DFT results

1. a shorted capacitor of polar (Pca21) Hf0.5Zr0.5O2 (001) between Si-ended CoSi2(001) electrodes, 8 cation planes thick, ordered alloy, fluorite-type CoSi2 strained to fit the film, abrupt single-domain model, polarization counted from cubic fluorite, with 1 O added for each outermost cation at its top interface, polarized toward the top interface: RPBE on r2SCAN+rVV10 geometries (remark: not checked against measurements; the electrode is strained by up to 5.1%; an electrode reconstructed; includes any change in the interface's reconstruction) energy change from the stoichiometric interface (relative to O2 at 0 K, uncorrected) -3.75 eV per O added
2. ferroelectric Pca2_1 ZrO2(001) film sandwiched between W(110) electrodes under short-circuit conditions, 8 cation planes thick, bcc W strained to fit the film, abrupt single-domain model, polarization counted from cubic fluorite, with 1 O added for each outermost cation at its top interface, polarized toward the top interface: RPBE on r2SCAN+rVV10 geometries (remark: not checked against measurements; includes any change in the interface's reconstruction) energy change from the stoichiometric interface (relative to O2 at 0 K, uncorrected) -3.22 eV per O added